Calculated properties

compound, space group, system, method, remark, result
Ti4AlN2, Cmcm, (001) surface, r²SCAN, -, surface energy per unit area 2.08 J m⁻²
Gd2MoO6, C2/c, -, HSE, without spin-orbit coupling, "smallest vertical energy difference, up to 5 eV, between the electron band and the next band near the conduction band edge in HSE06 0.00 eV"
Re3Tl2S6, C2/c, "gap: own, wavelength: 2000, pitch: 900, height: 1000", "Meep, on r2SCAN+rVV10", -, metalens zone efficiency at 2000 nm 85.5 %
Sc2GeTe4, C2/m, -, r2SCANh, -, cell volume per atom 30.0 Å³/atom
Ca4Se3, R-3m, -, r²SCAN, -, bulk modulus 40 GPa
SnMgCa, Pnma, -, r²SCAN, "only rough, in a semimetal", ratio of the two largest principal plasma energies (smaller/larger) 0.95
Mg2Li7, P-31m, -, r²SCAN, -, modulus of rigidity (G) 7 GPa; elastic modulus 19 GPa
Sc7In3, Immm, -, "r2SCAN+rVV10, from the optical spectrum", -, free-carrier plasma energy 1.84 eV